Simulation summary

Task: estimate the DFT-r2SCAN result for Co at the Σ3 (111)[1-10] symmetric tilt grain boundary of bcc W (one solute per 0.70 nm² of boundary area) (remark: not checked against measurements).
Answer: surface segregation energy from a substitutional site in bulk W, solute at its most stable site on either fracture surface (negative if bound) -1.32 eV